Simulation summary

α-cristobalite SiO2(101) with 4.9 single silanols per nm², band of the O-C stretch of CH2 bonded to C and O (the highest in wavenumber of 3 such; one mode per cell) at the reacting site after the step O-H* + Hf(OEt)4 → O-Hf(OEt)3* + EtOH, 1.6 nm² cell; PBEsol (remark: not checked against measurements; the product may have lower forms); infrared band strength per cell for out-of-plane polarisation 75 km/mol